{"compound": "NaSnSb", "space_group": "R-3m", "method": "DFT-r2SCAN", "computed bandgap [eV]": 0.15}